Relaxed structures from a DFT study of B at the Σ9 (221)[1-10] symmetric tilt grain boundary in bcc W

They can include metastable forms and reference structures, such as a clean host or a free molecule. Learned potentials proposed many of the starting structures, and made any amorphous part.

A periodic cell (BW148), relaxed in r2SCAN with the first 21 atoms held:
149
Lattice="11.2041 -6.7224 0 2.2408 6.7224 0 0 0 26.5355" pbc="T T T"
W 1.91 5.359 0.005
W 10.333 -1.673 0.232
W 1.039 2.964 0.796
W 5.699 3 0.773
W 7.982 -3.824 0.975
W 3.435 1.227 1.162
W 10.158 -5.342 1.298
W 7.951 1.396 1.281
W 1.156 0.064 1.926
W 5.783 0.05 1.89
W 12.121 0.029 24.604
W 3.322 0.076 24.6
W 5.559 1.39 25.25
W 9.988 1.42 25.211
W 1.021 1.227 25.325
W 9.931 -3.832 25.562
W 7.912 2.999 25.694
W 3.281 2.976 25.755
W 7.577 -1.688 26.28
W 4.79 -1.349 26.514
W 4.476 5.327 26.528
W 10.187 0.092 2.013
W 3.457 -1.485 2.429
W 7.986 -1.487 2.428
W 12.359 -1.493 2.506
W 3.423 3.747 2.714
W 5.706 -2.974 2.787
W 10.16 -2.989 2.927
W 5.665 2.27 3.407
W 7.924 -4.473 3.525
W 1.197 2.263 3.456
W 3.435 0.79 3.934
W 10.168 -5.945 4.028
W 7.919 0.79 3.982
W 5.681 -0.735 4.477
W 3.426 5.977 4.51
W 10.154 -0.732 4.569
W 7.914 -2.21 5.035
W 5.66 4.5 4.988
W 12.387 -2.225 5.058
W 3.414 3.024 5.503
W 7.907 3.023 5.511
W 10.153 -3.707 5.588
W 5.655 1.534 6.033
W 1.181 1.531 6.089
W 10.148 1.529 6.114
W 3.407 0.04 6.567
W 7.904 0.032 6.601
W 12.382 0.03 6.646
W 5.652 -1.458 7.085
W 3.402 5.263 7.126
W 10.14 -1.466 7.175
W 5.64 3.783 7.607
W 7.899 -2.955 7.688
W 12.367 -2.956 7.708
W 3.396 2.295 8.15
W 7.89 2.284 8.148
W 10.136 -4.44 8.227
W 5.64 0.803 8.625
W 1.148 0.804 8.713
W 10.134 0.791 8.734
W 3.388 -0.697 9.189
W 7.882 -0.711 9.223
W 12.353 -0.726 9.295
W 5.638 -2.164 9.671
W 10.124 -2.219 9.828
W 3.374 4.528 9.764
W 5.628 3.086 10.203
W 7.873 -3.699 10.384
W 1.144 3.042 10.49
W 3.399 1.57 10.698
W 7.858 1.555 10.72
W 10.102 -5.199 10.835
W 5.616 0.102 11.199
W 1.219 -0.023 11.322
W 10.02 -0.031 11.36
W 3.396 -1.378 11.909
W 7.813 -1.369 11.932
W 12.36 -1.215 12.094
W 5.567 -2.862 12.169
W 3.502 3.804 12.437
W 10.033 -3.007 12.509
W 5.596 2.215 12.756
W 11.365 -5.336 13.271
W 2.886 1.325 13.261
W 10.966 1.41 13.286
W 8.225 1.412 13.396
W 5.586 -0.499 13.772
W 12.441 -3.002 14.027
W 7.567 -2.99 14.099
W 10.021 -1.277 14.437
W 6.376 4.043 14.411
W 3.421 5.444 14.488
W 12.318 -0.081 15.162
W 7.738 -0.196 15.326
W 3.382 -0.068 15.316
B 6.152 -1.895 15.394
W 5.595 1.544 15.643
W 1.149 1.494 15.717
W 10.043 1.436 15.767
W 10.066 -3.768 15.949
W 3.383 3.018 16.061
W 7.835 2.867 16.308
W 12.299 -2.275 16.697
W 7.877 -2.361 16.81
W 5.505 4.456 16.847
W 5.549 -0.813 17.295
W 10.072 -0.821 17.255
W 3.308 5.956 17.276
W 10.06 -5.984 17.778
W 3.327 0.758 17.842
W 7.79 0.672 17.866
W 7.82 -4.544 18.35
W 1.087 2.239 18.3
W 5.546 2.205 18.34
W 10.057 -3.037 18.813
W 3.303 3.718 18.846
W 5.548 -3.019 18.887
W 3.293 -1.514 19.417
W 7.803 -1.537 19.396
W 12.279 -1.524 19.37
W 1.06 -0.015 19.911
W 5.537 -0.02 19.921
W 10.046 -0.042 19.893
W 10.044 -5.253 20.416
W 3.293 1.485 20.445
W 7.779 1.474 20.441
W 7.792 -3.766 20.955
W 1.062 2.97 20.977
W 5.532 2.983 20.997
W 5.535 -2.252 21.479
W 10.029 -2.271 21.479
W 3.29 4.457 21.501
W 3.286 -0.77 22.022
W 7.783 -0.761 21.972
W 12.249 -0.796 22.007
W 10.012 0.741 22.505
W 5.529 0.777 22.538
W 1.044 0.739 22.557
W 10.023 -4.521 23.017
W 7.771 2.249 23.046
W 3.283 2.255 23.083
W 7.777 -3.007 23.591
W 12.222 -3.023 23.741
W 5.533 3.747 23.76
W 5.576 -1.486 24.014
W 9.948 -1.516 24.088
W 3.252 5.207 24.092
W 7.783 0.097 24.543

A periodic cell (BW147), relaxed in r2SCAN with the first 21 atoms held:
148
Lattice="11.2041 -6.7224 0 2.2408 6.7224 0 0 0 26.5355" pbc="T T T"
W 1.91 5.359 0.005
W 10.333 -1.673 0.232
W 1.039 2.964 0.796
W 5.699 3 0.773
W 7.982 -3.824 0.975
W 3.435 1.227 1.162
W 10.158 -5.342 1.298
W 7.951 1.396 1.281
W 1.156 0.064 1.926
W 5.783 0.05 1.89
W 12.121 0.029 24.604
W 3.322 0.076 24.6
W 5.559 1.39 25.25
W 9.988 1.42 25.211
W 1.021 1.227 25.325
W 9.931 -3.832 25.562
W 7.912 2.999 25.694
W 3.281 2.976 25.755
W 7.577 -1.688 26.28
W 4.79 -1.349 26.514
W 4.476 5.327 26.528
W 10.194 0.089 2.031
W 3.471 -1.49 2.444
W 7.994 -1.492 2.447
W 12.373 -1.496 2.52
W 3.443 3.744 2.746
W 5.718 -2.982 2.821
W 10.174 -2.992 2.95
W 5.687 2.261 3.432
W 1.22 2.26 3.477
W 7.941 -4.479 3.552
W 3.46 0.782 3.962
W 7.938 0.779 4.013
W 10.189 -5.949 4.053
W 5.707 -0.745 4.513
W 3.457 5.973 4.532
W 10.177 -0.74 4.6
W 5.697 4.494 5.029
W 7.939 -2.221 5.077
W 12.42 -2.229 5.09
W 3.456 3.016 5.542
W 10.181 -3.717 5.627
W 7.937 3.012 5.562
W 1.222 1.524 6.131
W 5.692 1.527 6.061
W 10.178 1.521 6.158
W 3.458 0.029 6.609
W 7.934 0.018 6.648
W 12.422 0.021 6.68
W 5.696 -1.478 7.151
W 10.167 -1.474 7.22
W 3.467 5.264 7.157
W 12.416 -2.969 7.742
W 5.707 3.771 7.674
W 7.922 -2.979 7.763
W 3.462 2.283 8.209
W 7.925 2.271 8.202
W 10.182 -4.456 8.268
W 5.686 0.795 8.66
W 1.247 0.807 8.783
W 10.161 0.78 8.802
W 7.879 -0.76 9.297
W 3.522 -0.696 9.274
W 12.414 -0.733 9.317
W 3.469 4.547 9.7
W 10.158 -2.263 9.834
W 5.683 -2.19 9.867
W 5.708 3.072 10.356
W 1.261 3.02 10.537
W 7.863 -3.743 10.564
W 7.812 1.457 10.745
W 10.195 -5.219 10.833
B 5.713 0.112 10.822
W 3.59 1.562 10.824
W 10.011 -0.142 11.379
W 1.49 -0.037 11.397
W 7.435 -1.151 12.116
W 12.419 -1.191 12.062
W 4.087 -1.002 12.099
W 3.582 4.094 12.225
W 5.409 -3.211 12.506
W 10.11 -2.981 12.463
W 5.87 1.095 12.937
W 8.953 -5.361 13.239
W 11.514 -5.377 13.236
W 8.638 1.296 13.269
W 3.151 1.967 13.507
W 7.735 -3.003 13.972
W 12.357 -2.972 14.014
W 5.449 3.673 14.04
W 9.992 -1.252 14.385
W 5.467 -1.488 14.578
W 3.297 5.271 14.567
W 3.278 -0.077 15.104
W 7.647 -0.122 15.157
W 12.299 -0.095 15.176
W 5.473 1.453 15.65
W 1.072 1.466 15.738
W 9.988 1.455 15.691
W 10.006 -3.766 15.988
W 7.732 2.927 16.065
W 3.283 2.964 16.167
W 7.761 -2.298 16.674
W 12.223 -2.286 16.706
W 5.516 4.446 16.714
W 5.494 -0.794 17.239
W 9.986 -0.802 17.205
W 3.281 5.928 17.253
W 9.994 -5.991 17.767
W 3.274 0.713 17.776
W 7.743 0.726 17.751
W 7.755 -4.505 18.267
W 1.031 2.218 18.302
W 5.503 2.212 18.286
W 5.508 -3.018 18.78
W 9.996 -3.024 18.778
W 3.265 3.702 18.831
W 7.751 -1.521 19.317
W 12.23 -1.527 19.349
W 3.265 -1.527 19.355
W 9.994 -0.027 19.846
W 1.025 -0.027 19.889
W 5.506 -0.02 19.867
W 9.993 -5.25 20.391
W 3.264 1.473 20.419
W 7.748 1.484 20.382
W 7.752 -3.753 20.904
W 1.027 2.969 20.962
W 5.51 2.982 20.953
W 5.511 -2.251 21.434
W 9.989 -2.264 21.45
W 3.265 4.454 21.483
W 7.756 -0.756 21.933
W 3.266 -0.773 21.992
W 12.217 -0.792 21.991
W 1.022 0.738 22.542
W 9.986 0.744 22.477
W 5.511 0.775 22.508
W 9.994 -4.519 23.001
W 7.753 2.25 23.017
W 3.268 2.25 23.068
W 7.759 -3.006 23.569
W 12.205 -3.021 23.724
W 5.522 3.745 23.739
W 5.563 -1.486 23.995
W 9.931 -1.513 24.074
W 3.241 5.206 24.077
W 7.771 0.096 24.523

A periodic cell (BW148), relaxed in r2SCAN with the first 21 atoms held:
149
Lattice="11.2041 -6.7224 0 2.2408 6.7224 0 0 0 26.5355" pbc="T T T"
W 1.91 5.359 0.005
W 10.333 -1.673 0.232
W 1.039 2.964 0.796
W 5.699 3 0.773
W 7.982 -3.824 0.975
W 3.435 1.227 1.162
W 10.158 -5.342 1.298
W 7.951 1.396 1.281
W 1.156 0.064 1.926
W 5.783 0.05 1.89
W 12.121 0.029 24.604
W 3.322 0.076 24.6
W 5.559 1.39 25.25
W 9.988 1.42 25.211
W 1.021 1.227 25.325
W 9.931 -3.832 25.562
W 7.912 2.999 25.694
W 3.281 2.976 25.755
W 7.577 -1.688 26.28
W 4.79 -1.349 26.514
W 4.476 5.327 26.528
W 10.203 0.082 2.019
W 3.478 -1.5 2.434
W 8.005 -1.499 2.434
W 12.385 -1.508 2.509
W 3.453 3.728 2.732
W 5.728 -2.992 2.806
W 10.187 -3.006 2.934
W 5.698 2.245 3.424
W 7.956 -4.493 3.533
W 1.239 2.244 3.464
W 10.209 -5.967 4.033
W 3.474 0.763 3.951
W 7.953 0.763 3.993
W 5.722 -0.765 4.493
W 3.478 5.948 4.517
W 10.199 -0.759 4.574
W 7.961 -2.24 5.049
W 5.715 4.467 5.011
W 12.448 -2.256 5.065
W 3.478 2.984 5.528
W 7.956 2.986 5.531
W 10.213 -3.739 5.593
W 1.252 1.492 6.106
W 5.714 1.487 6.063
W 10.206 1.494 6.119
W 3.483 -0.007 6.596
W 7.959 -0.012 6.62
W 12.461 -0.008 6.649
W 5.723 -1.514 7.124
W 3.491 5.219 7.138
W 10.215 -1.507 7.176
W 5.724 3.721 7.648
W 7.97 -3.011 7.703
W 1.254 3.72 7.71
W 10.219 -4.484 8.225
W 3.49 2.231 8.212
W 7.96 2.226 8.17
W 5.716 0.729 8.688
W 10.215 0.747 8.724
W 1.274 0.768 8.751
W 3.511 -0.762 9.232
W 7.968 -0.799 9.242
W 12.464 -0.758 9.281
W 5.73 -2.28 9.742
W 3.491 4.493 9.72
W 10.223 -2.27 9.799
W 5.716 2.973 10.298
W 7.964 -3.767 10.444
W 1.282 2.994 10.465
W 7.941 1.465 10.712
W 10.24 -5.223 10.809
W 3.552 1.474 10.92
W 5.76 -0.111 11.291
W 10.162 -0.075 11.312
W 1.346 -0.024 11.348
W 3.532 -1.493 11.915
W 7.94 -1.425 11.955
W 12.423 -1.235 12.052
W 3.491 3.954 12.241
W 5.623 -3.026 12.402
W 10.166 -2.989 12.455
W 5.939 1.838 12.948
B 4.337 0.286 13.095
W 8.672 1.326 13.241
W 11.531 -5.357 13.284
W 8.977 -5.333 13.255
W 3.044 1.992 13.661
W 7.768 -3.002 14.055
W 12.285 -2.911 14.116
W 5.419 3.867 14.284
W 9.989 -1.24 14.446
W 5.437 -1.334 14.476
W 3.221 5.305 14.6
W 3.182 -0.02 15.218
W 7.64 -0.028 15.156
W 12.248 -0.041 15.218
W 5.421 1.528 15.689
W 9.947 1.511 15.71
W 1.001 1.518 15.817
W 9.959 -3.714 16.048
W 7.695 3.004 16.057
W 3.23 3.027 16.255
W 7.711 -2.225 16.685
W 12.181 -2.231 16.77
W 5.479 4.517 16.803
W 5.463 -0.739 17.239
W 9.946 -0.747 17.23
W 3.225 5.981 17.315
W 9.948 -5.943 17.811
W 3.236 0.766 17.841
W 7.705 0.782 17.756
W 7.715 -4.455 18.286
W 5.478 2.253 18.314
W 0.993 2.264 18.359
W 5.482 -2.972 18.8
W 9.951 -2.977 18.808
W 3.234 3.748 18.885
W 7.718 -1.477 19.328
W 3.24 -1.485 19.395
W 12.191 -1.486 19.39
W 0.994 0.014 19.932
W 5.485 0.02 19.89
W 9.957 0.015 19.869
W 9.961 -5.212 20.418
W 7.723 1.521 20.396
W 3.243 1.509 20.456
W 7.725 -3.72 20.923
W 12.203 -3.721 20.998
W 5.49 3.013 20.985
W 5.493 -2.222 21.449
W 9.961 -2.233 21.468
W 3.243 4.482 21.511
W 7.736 -0.73 21.946
W 12.193 -0.766 22.012
W 3.252 -0.748 22.013
W 5.5 0.797 22.523
W 9.966 0.768 22.491
W 1.004 0.76 22.563
W 9.975 -4.5 23.015
W 7.741 2.268 23.031
W 3.253 2.268 23.087
W 7.746 -2.99 23.578
W 12.191 -3.006 23.742
W 5.515 3.758 23.754
W 5.555 -1.475 24.003
W 9.918 -1.501 24.086
W 3.234 5.216 24.09
W 7.765 0.105 24.532

A periodic cell (BW147), relaxed in r2SCAN with the first 21 atoms held:
148
Lattice="11.2041 -6.7224 0 2.2408 6.7224 0 0 0 26.5355" pbc="T T T"
W 1.91 5.359 0.005
W 10.333 -1.673 0.232
W 1.039 2.964 0.796
W 5.699 3 0.773
W 7.982 -3.824 0.975
W 3.435 1.227 1.162
W 10.158 -5.342 1.298
W 7.951 1.396 1.281
W 1.156 0.064 1.926
W 5.783 0.05 1.89
W 12.121 0.029 24.604
W 3.322 0.076 24.6
W 5.559 1.39 25.25
W 9.988 1.42 25.211
W 1.021 1.227 25.325
W 9.931 -3.832 25.562
W 7.912 2.999 25.694
W 3.281 2.976 25.755
W 7.577 -1.688 26.28
W 4.79 -1.349 26.514
W 4.476 5.327 26.528
W 10.188 0.093 2.028
W 3.47 -1.486 2.445
W 7.985 -1.483 2.442
W 12.368 -1.491 2.515
W 3.441 3.746 2.741
W 5.712 -2.974 2.823
W 10.165 -2.983 2.943
W 5.682 2.268 3.438
W 7.928 -4.463 3.547
W 1.215 2.265 3.465
W 10.179 -5.935 4.038
W 3.456 0.788 3.959
W 7.925 0.796 4.017
W 5.697 -0.732 4.524
W 3.45 5.982 4.521
W 10.162 -0.718 4.585
W 5.69 4.501 5.032
W 7.923 -2.197 5.077
W 12.408 -2.218 5.066
W 3.447 3.02 5.534
W 10.169 -3.695 5.607
W 7.919 3.031 5.573
W 1.21 1.535 6.106
W 5.679 1.536 6.096
W 10.158 1.551 6.15
W 3.445 0.038 6.612
W 12.411 0.045 6.658
W 7.912 0.051 6.662
W 3.448 5.265 7.112
W 5.667 -1.447 7.176
W 10.163 -1.436 7.184
W 7.904 -2.933 7.744
W 12.409 -2.944 7.704
W 5.68 3.776 7.698
W 10.165 -4.42 8.246
W 3.436 2.276 8.2
W 7.901 2.312 8.24
W 5.655 0.823 8.746
W 1.206 0.805 8.756
W 10.165 0.841 8.764
W 3.412 -0.692 9.253
W 7.879 -0.7 9.292
W 12.447 -0.685 9.283
W 10.155 -2.146 9.74
W 3.456 4.553 9.678
W 5.647 -2.189 9.836
W 1.2 3.095 10.405
W 7.913 -3.664 10.534
W 5.6 3.053 10.521
W 10.267 -5.199 10.845
W 7.865 1.541 10.817
W 3.355 1.57 10.827
B 0.93 -0.263 10.929
W 5.536 -0.003 11.334
W 10.183 0.082 11.313
W 7.843 -1.159 12.101
W 10.149 -2.686 12.215
W 3.19 -1.01 12.159
W 3.299 4.25 12.178
W 12.367 -1.015 12.324
W 5.573 -2.995 12.435
W 1.076 0.625 12.974
W 6.474 1.393 13.235
W 9.117 1.372 13.253
W 9.873 -4.783 13.548
W 3.406 2.018 13.522
W 12.281 -3.168 14.004
W 7.827 -2.992 14.039
W 5.525 3.752 14.006
W 5.55 -1.37 14.48
W 10.048 -1.519 14.561
W 3.292 5.138 14.628
W 3.283 -0.075 15.106
W 12.265 -0.141 15.101
W 7.803 -0.1 15.155
W 1.047 1.404 15.622
W 10.041 1.433 15.724
W 5.513 1.461 15.713
W 7.775 2.941 16.021
W 10.032 -3.806 16.154
W 3.278 2.911 16.167
W 7.763 -2.302 16.711
W 12.256 -2.325 16.705
W 5.549 4.44 16.699
W 5.531 -0.805 17.218
W 10.023 -0.825 17.23
W 3.288 5.91 17.235
W 3.28 0.696 17.768
W 7.769 0.715 17.765
W 12.264 0.679 17.768
W 7.77 -4.527 18.282
W 1.046 2.178 18.287
W 5.526 2.204 18.288
W 5.524 -3.031 18.78
W 10.015 -3.045 18.815
W 3.285 3.684 18.827
W 3.283 -1.538 19.345
W 7.767 -1.533 19.33
W 12.25 -1.553 19.357
W 1.042 -0.047 19.89
W 5.518 -0.031 19.864
W 10.01 -0.044 19.86
W 10.006 -5.272 20.398
W 3.279 1.458 20.416
W 7.76 1.474 20.384
W 7.762 -3.765 20.918
W 1.043 2.949 20.962
W 5.521 2.973 20.956
W 5.52 -2.259 21.434
W 10.003 -2.278 21.462
W 3.278 4.441 21.481
W 7.763 -0.764 21.94
W 3.277 -0.783 21.992
W 12.228 -0.806 21.999
W 1.031 0.728 22.542
W 9.992 0.736 22.486
W 5.519 0.766 22.507
W 10.005 -4.526 23.007
W 7.756 2.245 23.018
W 3.275 2.243 23.068
W 7.762 -3.012 23.571
W 12.213 -3.028 23.732
W 5.528 3.739 23.73
W 5.565 -1.492 23.996
W 9.934 -1.517 24.077
W 3.25 5.2 24.079
W 7.772 0.094 24.524

A periodic cell (W148), relaxed in r2SCAN with the first 21 atoms held:
148
Lattice="11.2041 -6.7224 0 2.2408 6.7224 0 0 0 26.5355" pbc="T T T"
W 1.91 5.359 0.005
W 10.333 -1.673 0.232
W 1.039 2.964 0.796
W 5.699 3 0.773
W 7.982 -3.824 0.975
W 3.435 1.227 1.162
W 10.158 -5.342 1.298
W 7.951 1.396 1.281
W 1.156 0.064 1.926
W 5.783 0.05 1.89
W 12.121 0.029 24.604
W 3.322 0.076 24.6
W 5.559 1.39 25.25
W 9.988 1.42 25.211
W 1.021 1.227 25.325
W 9.931 -3.832 25.562
W 7.912 2.999 25.694
W 3.281 2.976 25.755
W 7.577 -1.688 26.28
W 4.79 -1.349 26.514
W 4.476 5.327 26.528
W 10.185 0.098 2.017
W 3.471 -1.484 2.435
W 7.983 -1.479 2.433
W 12.365 -1.484 2.503
W 3.44 3.751 2.726
W 5.711 -2.969 2.811
W 10.161 -2.973 2.928
W 1.212 2.277 3.441
W 5.683 2.272 3.424
W 7.923 -4.457 3.534
W 3.458 0.797 3.941
W 10.173 -5.925 4.017
W 7.923 0.804 4.006
W 5.699 -0.725 4.508
W 3.449 5.99 4.498
W 10.153 -0.707 4.568
W 12.402 -2.203 5.044
W 5.692 4.51 5.015
W 7.918 -2.188 5.058
W 3.449 3.034 5.499
W 10.159 -3.678 5.577
W 7.917 3.04 5.555
W 5.68 1.545 6.079
W 1.209 1.557 6.053
W 10.152 1.564 6.131
W 3.45 0.051 6.578
W 12.395 0.062 6.616
W 7.91 0.063 6.65
W 3.441 5.268 7.091
W 5.677 -1.438 7.152
W 10.146 -1.428 7.163
W 7.897 -2.917 7.727
W 12.397 -2.923 7.669
W 5.683 3.789 7.674
W 10.142 -4.394 8.219
W 3.448 2.302 8.182
W 7.903 2.32 8.221
W 1.199 0.85 8.587
W 5.658 0.831 8.729
W 10.149 0.859 8.754
W 3.444 -0.699 9.202
W 12.383 -0.666 9.212
W 7.888 -0.685 9.288
W 10.147 -2.123 9.746
W 3.43 4.545 9.672
W 5.655 -2.175 9.826
W 1.184 3.101 10.37
W 5.648 3.069 10.441
W 7.894 -3.642 10.51
W 10.185 -5.112 10.83
W 3.395 1.604 10.823
W 7.877 1.56 10.816
W 1.195 0.057 10.964
W 5.56 0.009 11.333
W 10.205 0.073 11.328
W 3.353 -1.263 12.024
W 7.859 -1.159 12.109
W 12.413 -1.2 12.077
W 3.362 4.055 12.238
W 10.154 -2.713 12.259
W 5.575 -2.982 12.47
W 1.071 0.706 13.297
W 6.514 1.389 13.262
W 9.113 1.37 13.269
W 9.829 -4.837 13.552
W 3.495 1.907 13.577
W 12.294 -3.182 14.008
W 7.843 -2.994 14.067
W 5.532 3.711 14.092
W 5.56 -1.393 14.536
W 10.055 -1.518 14.582
W 3.292 5.105 14.661
W 12.264 -0.166 15.158
W 3.287 -0.115 15.196
W 7.809 -0.111 15.187
W 1.051 1.404 15.731
W 10.048 1.42 15.749
W 5.532 1.433 15.762
W 7.791 2.923 16.062
W 10.036 -3.81 16.183
W 3.286 2.887 16.221
W 7.774 -2.314 16.736
W 12.258 -2.337 16.742
W 5.551 4.416 16.754
W 5.541 -0.824 17.255
W 10.026 -0.836 17.259
W 3.288 5.886 17.287
W 3.285 0.685 17.822
W 7.779 0.703 17.797
W 12.264 0.668 17.798
W 7.777 -4.538 18.308
W 1.047 2.172 18.342
W 5.534 2.188 18.328
W 10.014 -3.054 18.841
W 5.533 -3.044 18.81
W 3.289 3.672 18.865
W 3.289 -1.552 19.38
W 12.251 -1.562 19.386
W 7.772 -1.543 19.356
W 1.043 -0.058 19.923
W 10.015 -0.052 19.884
W 5.526 -0.041 19.895
W 10.007 -5.279 20.425
W 3.284 1.449 20.449
W 7.766 1.466 20.408
W 7.765 -3.772 20.938
W 1.044 2.943 20.987
W 5.526 2.965 20.982
W 5.525 -2.266 21.455
W 10.005 -2.284 21.481
W 3.281 4.434 21.505
W 3.28 -0.79 22.013
W 7.767 -0.77 21.958
W 12.229 -0.813 22.017
W 9.993 0.732 22.501
W 5.524 0.761 22.525
W 1.032 0.724 22.559
W 10.006 -4.531 23.017
W 7.76 2.241 23.032
W 3.277 2.24 23.081
W 7.765 -3.014 23.584
W 5.531 3.736 23.75
W 12.213 -3.031 23.751
W 5.569 -1.494 24.006
W 9.936 -1.52 24.086
W 3.25 5.196 24.09
W 7.775 0.094 24.536

A periodic cell (BW147), relaxed in r2SCAN with the first 21 atoms held:
148
Lattice="11.2041 -6.7224 0 2.2408 6.7224 0 0 0 26.5355" pbc="T T T"
W 1.91 5.359 0.005
W 10.333 -1.673 0.232
W 1.039 2.964 0.796
W 5.699 3 0.773
W 7.982 -3.824 0.975
W 3.435 1.227 1.162
W 10.158 -5.342 1.298
W 7.951 1.396 1.281
W 1.156 0.064 1.926
W 5.783 0.05 1.89
W 12.121 0.029 24.604
W 3.322 0.076 24.6
W 5.559 1.39 25.25
W 9.988 1.42 25.211
W 1.021 1.227 25.325
W 9.931 -3.832 25.562
W 7.912 2.999 25.694
W 3.281 2.976 25.755
W 7.577 -1.688 26.28
W 4.79 -1.349 26.514
W 4.476 5.327 26.528
W 10.18 0.079 2.03
W 3.459 -1.506 2.446
W 7.972 -1.504 2.447
W 12.356 -1.512 2.518
W 3.427 3.72 2.744
W 5.696 -3 2.825
W 10.151 -3.011 2.946
W 5.663 2.236 3.443
W 7.909 -4.498 3.548
W 1.2 2.234 3.473
W 10.161 -5.977 4.041
W 3.438 0.751 3.968
W 7.906 0.755 4.019
W 5.674 -0.778 4.522
W 3.428 5.933 4.529
W 10.14 -0.767 4.591
W 5.66 4.45 5.038
W 7.896 -2.251 5.076
W 12.386 -2.27 5.074
W 10.141 -3.752 5.606
W 3.42 2.966 5.551
W 7.891 2.972 5.576
W 1.18 1.467 6.114
W 5.65 1.471 6.1
W 10.129 1.483 6.149
W 3.409 -0.032 6.625
W 7.88 -0.026 6.666
W 12.377 -0.027 6.665
W 5.635 -1.525 7.173
W 10.121 -1.522 7.199
W 3.407 5.185 7.164
W 7.875 -3.021 7.748
W 12.365 -3.025 7.709
W 5.635 3.697 7.71
W 10.119 -4.507 8.241
W 3.394 2.203 8.226
W 7.871 2.216 8.237
W 5.618 0.721 8.743
W 1.162 0.707 8.754
W 10.109 0.732 8.766
W 3.369 -0.8 9.268
W 7.851 -0.805 9.307
W 12.364 -0.796 9.289
W 5.624 -2.307 9.825
W 10.091 -2.284 9.827
W 3.392 4.44 9.809
W 5.594 2.922 10.435
W 1.149 2.96 10.361
W 7.858 -3.769 10.54
W 10.133 -5.257 10.801
W 7.835 1.452 10.817
W 3.347 1.452 10.872
W 5.505 -0.138 11.335
W 1.149 -0.076 11.418
W 10.148 -0.096 11.355
W 3.32 -1.504 11.934
W 12.353 -1.445 11.97
W 7.825 -1.259 12.117
W 5.542 -3.011 12.539
W 10.175 -2.972 12.511
W 3.276 3.673 12.491
W 0.988 1.987 13.005
W 6.373 1.304 13.229
W 9.284 -5.356 13.296
W 8.951 1.364 13.271
W 3.597 1.01 13.571
W 7.864 -2.979 14.048
W 5.417 3.521 14.018
W 12.521 -2.604 14.308
W 5.246 -1.206 14.441
W 1.795 -0.994 14.384
W 10.146 -1.179 14.451
W 7.707 -0.121 15.132
W 12.634 -0.037 15.148
B 3.446 0.072 15.687
W 10.117 1.512 15.686
W 1.26 1.566 15.695
W 5.481 1.467 15.765
W 10.142 -3.698 15.989
W 7.784 2.991 15.956
W 3.375 3.077 16.145
W 7.809 -2.248 16.675
W 5.572 4.537 16.655
W 12.31 -2.177 16.83
W 5.529 -0.748 17.219
W 10.063 -0.727 17.206
W 3.403 6.022 17.247
W 10.091 -5.914 17.744
W 7.808 0.787 17.719
W 3.329 0.798 17.847
W 7.816 -4.448 18.251
W 1.099 2.281 18.307
W 5.565 2.276 18.311
W 5.557 -2.971 18.755
W 10.044 -2.965 18.782
W 3.338 3.771 18.841
W 7.796 -1.466 19.299
W 3.325 -1.475 19.36
W 12.294 -1.46 19.37
W 10.042 0.027 19.844
W 1.077 0.027 19.905
W 5.56 0.026 19.87
W 10.039 -5.199 20.385
W 3.311 1.528 20.448
W 7.795 1.529 20.369
W 7.789 -3.713 20.894
W 1.069 3.014 20.969
W 5.554 3.022 20.959
W 5.553 -2.216 21.426
W 10.024 -2.224 21.445
W 3.306 4.494 21.487
W 7.79 -0.726 21.926
W 12.248 -0.755 21.998
W 3.303 -0.742 21.991
W 1.048 0.767 22.545
W 5.543 0.799 22.508
W 10.012 0.775 22.473
W 10.019 -4.491 23
W 7.78 2.271 23.014
W 3.295 2.272 23.076
W 7.777 -2.985 23.564
W 12.223 -3.001 23.727
W 5.544 3.762 23.736
W 5.579 -1.472 23.991
W 9.945 -1.498 24.077
W 3.259 5.22 24.079
W 7.782 0.107 24.523
